Crystal & Symmetry & System & Method & Remark & Result \\
\hline
gaseous Mg(NH2)(NEtMe)⁺ & - & doublet, cation of: amido(ethylmethylamido)magnesium & ωB97X-D3(BJ) & - & Hirshfeld charge on Mg 0.76 e; net charge on the amido ligand from Hirshfeld population analysis -0.29 e; Hirshfeld partial charge on the ethylmethylamino group 0.53 e; spin population (Hirshfeld) of the magnesium atom 0.03; Hirshfeld spin population on the NH2 ligand 0.01; Hirshfeld ρ_spin(NEtMe) 0.97 \\
reaction AlH(dmap)* → AlH* + dmap* on Al-terminated θ-CuAl2(001) & - & dmap: 1-dimethylamino-2-propoxide & harmonic transition-state theory on RPBE//rev-vdW-DF2 & DFT didn't follow the whole path & log10 of the forward rate coefficient in s⁻¹ at 200 °C -1.6; log10 of the forward rate coefficient in s⁻¹ at 300 °C 0.9; log10 of the forward rate coefficient in s⁻¹ at 400 °C 2.6; 300 °C reverse rate constant per site at unit coverages, log10(k/s⁻¹) 3.4 \\
Ru(0001) (clean surface) & - & reaction RuO4 → RuO3* + O* at a full inhibitor layer of bis(dimethylamino)dimethylsilane (bound by SiMe2(NMe2)2 → SiC6H17N2* + ½ H2; 1.9 per nm²), less one molecule per cell,, surface cell area 1.57 nm² & r2SCAN+rVV10 & an unconfirmed saddle & transition-state Bader charge of the reacting O atom -0.98 e \\
Ti (titanium) & P6₃/mmc & Rh substituting for Ti at the I2 intrinsic stacking fault on (0001) & RPBE on r2SCAN geometries & not checked against measurements & E_seg at the site nearest the fault plane, negative for binding -0.081 eV; ΔE_seg (most favorable site near the fault, negative = segregation favored) -0.172 eV \\
gaseous SO2Br⁻ & - & singlet, anion of: bromodioxosulfur & ωB97X-D3(BJ) & - & zero-point energy EZP 0.229 eV \\
monoclinic ZrO2 & P21/c & interstitial C, charge +1, spin 1/2, about C1 symmetry, nucleus: Zr with 7 O at 2.08 to 2.24 Å and 1 C at 2.39 Å, 2.39 Å from the atom with the most spin & PBEsol on HSE06 geometries & this charge is never the stable one; the isotropic part is numerically unsure by about 3 MHz; the isotropic part lacks core polarization & isotropic component of the ⁹¹Zr hyperfine tensor 25.5 MHz \\
interstitial H in amorphous In-Ga-Zn oxide (In:Ga:Zn = 2:2:1) & - & 168-atom sample no. 4 & HSE06 (relaxed in HSE06) + transition-state theory with r2SCAN prefactors & a learned potential made the glass; the activation energy is too high, to judge by measurements & Ea from an Arrhenius fit of the defect diffusivity over 100–400 °C, charge state +1 1.20 eV; log10 of the diffusion prefactor in cm²/s (charge +1, 100 to 400 °C) -2.3 \\
Ge DB backed by three Ge atoms near the Ge(001)/HfO₂ interface & - & 0.7 Å into the Ge from interface 2, the lower (001) face of Ge against HfO2, total charge 0, reaction: Ge• + H2 → Ge-H + H & LC-ωPBE & one path at one site in one model; the released atom ends up bonded, not free; an end point may not be fully relaxed; may include a change elsewhere in the stack; more than one step, with one saddle converged; not checked against measurements & backward barrier 0.67 eV \\
HN(CH₃)₂* → N(CH₃)₂* + H* step on the Ni-terminated δ-Ni₂Si(100) slab (axes b < a < c) & - & - & r2SCAN+rVV10//rev-vdW-DF2 & not checked against measurements & ΔE of reaction with adsorbates at infinite separation 0.33 eV \\
hexagonal close-packed osmium & - & geometry optimized at the r²SCAN level & PBEsol + Boltzmann transport with a constant mean free path & not checked against measurements & transverse Lorentz-force magnetoresistance Δρ/ρ (mean over three axes, B × MFP = 100 T nm) 0.30 %; transverse Lorentz-force magnetoresistance Δρ/ρ (mean over three axes, B × MFP = 1000 T nm) 12 %; longitudinal Lorentz-force magnetoresistance Δρ/ρ0 (three-axis mean, B × mean free path = 100 T nm) 0.073 %; longitudinal Lorentz-force magnetoresistance Δρ/ρ0 (three-axis mean, B × mean free path = 1000 T nm) 2.5 % \\
a-Si₃N₄ slab terminated by NH₂ (4.3 nm⁻²) and NH (4.3 nm⁻²) & - & bis(dimethylamino)dimethylsilane adsorbed, surface cell area 1.16 nm² & r2SCAN+rVV10 & one patch of a glass that a learned potential made; the slab has a lower form & change in the surface-normal dipole moment per cell on adsorption, positive if its positive end is on the vacuum side 0.09 e Å; zero-point correction to the adsorption energy, ΔE_ZPE 0.04 eV; ΔS_ads^harm at 250 °C, 1 bar -194 J/(mol K) \\
gaseous CuCl & - & name: copper monochloride & ωB97M-V//ωB97X-D3(BJ) & not checked against measurements & IP_ad 10.04 eV; EA_v 1.23 eV; electron affinity (adiabatic) 1.28 eV; VDE of the anion 1.40 eV \\
gas-phase reaction Ti(CH3CH(CH3)O)4 → TiH(CH3CH(CH3)O)3 + CH3C(CH3)O & - & - & ωB97M(2)//PBE0-D3(BJ) & not checked against measurements & ΔH_rxn at 298 K 201.1 kJ/mol \\
gaseous Hnacnac & - & name: N,N'-dimethyl-2,4-pentanediimine (enamine) & binary-encounter-Bethe (BEB) theory on Hartree-Fock orbitals with an ωB97M-V threshold & not checked against measurements & total electron-impact ionization cross section at 8 eV 0.273 Å²; total electron-impact ionization cross section at 10 eV 0.838 Å²; total electron-impact ionization cross section at 12 eV 1.65 Å²; total electron-impact ionization cross section at 15 eV 3.19 Å²; total electron-impact ionization cross section at 20 eV 7.54 Å²; total electron-impact ionization cross section at 30 eV 14.4 Å² \\
Si substituting for Ru at the RuAl(110)/Ta-terminated WC-type TaN(0001) coincidence interface & - & 1.51 nm² of interface per solute atom, surface cell ratio 6:10, relative rotation 24.7°, residual TaN strain 1.6% / -0.5% & r2SCAN & this method missed its lab check; an idealized interface, with no sites tried inside the TaN; a lower, rearranged form isn't counted; the host has moments that may be an artifact; the conductor would break within itself first & Δ(2γ_int) per solute atom in the Rice-Wang model, solute on the RuAl fracture surface (negative = embrittling) -1.44 eV; segregation-induced change in W_sep per unit area (solute staying on the RuAl fracture surface) -0.15 J m⁻² \\
Al₂O₃(0001) (α phase, clean surface) & - & S atom (bonded to 2 H, and to Al of the surface; donating an H bond to O) of intact adsorbed H2S, surface concentration Γ = 0.73 nm⁻² & r2SCAN ΔSCF on r2SCAN+rVV10 geometries & its lab check passed, but had no case like this; at best metastable, as a reacted form is lower & S 2p3/2 core-level binding energy (CLBE, from the surface's pre-adsorption vacuum level, aligned to one measured peak) 170.00 eV \\
Mo (molybdenum) & Im3̄m & Ru at a substitutional site & PBEsol + defect scattering theory & - & Δρ0/c in the dilute limit 2.35 μΩ cm per at.% \\
Co(iPr-amd)2 adsorbed on Co/Si-terminated CoSi2(110) & - & iPr-amd: N,N'-diisopropylacetamidinate & optB88-vdW//rev-vdW-DF2 & the same calculation in rev-vdW-DF2 missed its lab check on binding energies & adsorption Gibbs free energy ΔG_ads(T, p) at T = 200 °C and p = 10 Pa, harmonic approximation -1.03 eV; adsorption Gibbs free energy ΔG_ads(T, p) at T = 300 °C and p = 10 Pa, harmonic approximation -0.65 eV; adsorption Gibbs free energy ΔG_ads(T, p) at T = 400 °C and p = 10 Pa, harmonic approximation -0.27 eV \\
interstitial hydrogen near the interfaces of a HfO₂/SiO₂ bilayer dielectric on Si(001) & - & interface 1 (upper (001) face of Si, against SiO₂), 0.2 Å deep in Si, 2 bonded Si neighbours when charged +1, 1 when charged -1 & HISS & one site in one model; the same calculation in HSE06 missed its lab check & ε(+1/0) − E_VBM, Si 0.83 eV; ε(0/-1) − E_VBM, Si 1.28 eV \\
CHC_ads → CH_ads + C_ads step on Si-terminated TiSi₂(111) with the C54 structure & - & - & rev-vdW-DF2 & the surface itself rearranges & carbon–carbon distance in the transition structure (bond being broken) 2.11 angstrom; magnitude of the imaginary vibrational wavenumber at the saddle point, slab kept rigid 258 cm⁻¹; q_ads(TS), net Bader charge -3.26 e; change in forward activation energy on including zero-point energy -0.05 eV \\
the gas-phase reaction Mn2(CO)10 → 2 Mn(CO)5 & - & - & a collision-limit estimate on ωB97M-V//PBE0-D3(BJ) & not checked against measurements; unsure, as CCSD(T) disagrees; the dimer is a loose pair & log10 of an upper bound on the high-pressure rate constant in s⁻¹ at 200 °C 3.5; log10 of an upper bound on the high-pressure rate constant in s⁻¹ at 300 °C 6.5; log10 of an upper bound on the high-pressure rate constant in s⁻¹ at 400 °C 8.7 \\
InGaZnO4 & P2/m & Zn on Ga's site next to Zn on Ga's site, with its cations ordered, in its lowest form at each charge & HSE06 & the supercell may bias an open shell's anisotropy; not checked against measurements & strain derivative of the formation energy in charge state 0 under tensile biaxial strain in the (001) plane -45 meV/%; formation energy change per unit tensile strain under [100] uniaxial stress, defect charge 0 -13 meV/% \\
gas-phase reaction MoO(NEtMe)4 → MoO(NEtMe)3 + NEtMe & - & - & r2SCAN-D4//PBE0-D3(BJ) & not checked against measurements & BDE_298 159.2 kJ/mol \\
fluorinated wurtzite ZnO(10-10), with 11.9 F per nm² & - & ligand transfer F* + AlCl2(CH3) → Cl* + AlFCl(CH3), which hands Cl to a top Zn atom (originally bonded to 4 F and 1 O), 1.34 nm² cell & r2SCAN+rVV10 & the surface is metastable, as it has a lower form & transition-state Bader charge of the reacting Zn atom 1.43 e; transition-state Bader charge of the reacting F atom -0.88 e; transition-state Bader charge of the reacting Al atom 2.46 e; transition-state Bader charge of the reacting Cl atom -0.68 e \\
α-cristobalite SiO2(101) with 4.9 single silanols per nm² & - & O atom (in H5HfO3Si; bonded to Si and Hf) of the adsorbed product of the step Hf-O-H* + SiH3(NiPr2) → Hf-O-SiH3* + HNiPr2 (earlier: HfCl4 binds at O-H and loses Cl as HCl, then H2O replaces the grafted group's Cl with OH, releasing HCl (three times)), coverage 0.61 per nm² & r2SCAN ΔSCF on r2SCAN+rVV10 geometries & its lab check passed, but had no case like this; the product may have lower forms & O 1s core-level binding energy (CLBE, from the surface's pre-adsorption vacuum level, aligned to one measured peak) 537.13 eV; XPS chemical shift of O 1s from the substrate component -0.84 eV; initial-state contribution to the O 1s core-level shift relative to the substrate peak -0.49 eV; O 1s final-state shift vs. the substrate line -0.35 eV \\
an adlayer of NO on Si-terminated hexagonal MoSi2(10-11) & - & 1.07 nm² cell & RPBE//rev-vdW-DF2 & not checked against measurements; the surface itself rearranges; at best metastable in rev-vdW-DF2 & integral adsorption energy per adsorbate at 4.7 nm⁻² (negative if bound) -1.45 eV; integral adsorption energy per adsorbate at 6.6 nm⁻² (negative if bound) -1.23 eV; integral adsorption energy per adsorbate at 7.5 nm⁻² (negative if bound) -1.14 eV; integral adsorption energy per adsorbate at 9.4 nm⁻² (negative if bound) -1.01 eV \\
the gas-phase dissociative electron attachment e⁻ + IrCp(C2H4)2 → Ir(C2H4)2 + Cp⁻ & - & - & B2GP-PLYP-D3(BJ)//ωB97X-D3(BJ) & not checked against measurements & minimum energy thermochemically required for the reaction at 0 K 2.19 eV \\
an extra N atom in amorphous WN & - & in one cell, at the most stable site, with nearby atoms W 2.00, W 2.05, W 2.06, W 2.15 Å away, without zero-point energy & RPBE on rescaled r2SCAN geometries & not checked against measurements; a learned potential made the glass & absorption energy per atom at the most stable site relative to N₂ gas -0.04 eV \\
the reaction RhO2* → RhO* + O* on Rh(111) & - & - & harmonic transition-state theory on r2SCAN+rVV10//rev-vdW-DF2 & the same calculation in rev-vdW-DF2 missed its lab check on barriers; the slab's lower magnetic state isn't used & log10 of the forward rate coefficient in s⁻¹ at 200 °C 10.7; log10 of the forward rate coefficient in s⁻¹ at 300 °C 11.1; log10 of the forward rate coefficient in s⁻¹ at 400 °C 11.4; 300 °C reverse rate constant per site at unit coverages, log10(k/s⁻¹) 12.0 \\
an O vacancy near the interface of SiO2 on Si0.5Ge0.5(001) strained to Si & - & 2.7 Å into the amorphous SiO2 from interface 1, at a site bonded to 2 Si & TASK & one site in one model; not converged with the cell's size; the same calculation in HSE06 missed its lab check & Hubbard U of the defect level, U_eff, with q = +1 as the middle charge state -2.21 eV \\
adsorbed Al(N(CH₃)₂)2F on the Al-terminated (110) surface of γ-TiAl & - & - & detailed balance with unit sticking on r2SCAN+rVV10//rev-vdW-DF2 & the same calculation in rev-vdW-DF2 missed its lab check on binding energies; the slab's lower magnetic state isn't used & lg(k_des/s⁻¹) at T = 200 °C -13.4; lg(k_des/s⁻¹) at T = 300 °C -7.6; lg(k_des/s⁻¹) at T = 400 °C -3.6 \\
monoclinic HfO2 & P21/c & La on Hf's site next to a vacancy of O, on the O site with 3 Hf neighbours at a mean 2.08 Å, net spin 1 μB at charge +2 and 0 μB at charge +1 & HISS & such values missed their lab check & effective phonon energy ħΩ in charge state +2, along the +2/+1 configuration coordinate 26 meV; Franck–Condon shift dFC in charge state +1, from the geometry of charge state +2 1.57 eV; dimensionless Huang–Rhys coupling constant S for the defect relaxing in charge state +1 from its charge +2 geometry 46; effective phonon energy ħΩ in charge state +1, along the +2/+1 configuration coordinate 30 meV; emission bandwidth at 0 K for electron capture by a center of charge +2 0.57 eV \\